Calculations on Ga on Pt's site in Pt (space group Fm-3m) with DFT (PBEsol) (remark: this method missed its lab check) yield an isotropic elastic dipole (positive for lattice expansion) of -1.9 eV. Calculations on SiGe oxide etching by aqueous HF plus H3O⁺ (cluster GeF3-OSiH3, Ge-O bond broken) (with 3 extra water molecules treated explicitly, 1 mol L⁻¹ preassembled etchant, via an associative pathway) with ωB97M-V/SMD//B3LYP-D4 (remark: this method missed its lab check) yield a ΔE_elec of the reactant complex vs. separated reactants of -19.7 kJ mol⁻¹, an electronic energy ΔE of the first intermediate (an adduct) with the separated reactants as zero of -88.9 kJ mol⁻¹, an electronic energy of the second transition state relative to the separated reactants (Ge-O forms and H transfer) of -66.4 kJ/mol, an electronic energy of the addition intermediate Int2 relative to the separated-reactant asymptote of -102.8 kJ mol⁻¹, a ΔE(TS3, H transfer) relative to isolated reactants of -101.5 kJ mol⁻¹ and a third-intermediate (adduct) electronic energy relative to the reactants at infinite separation of -111.1 kJ mol⁻¹.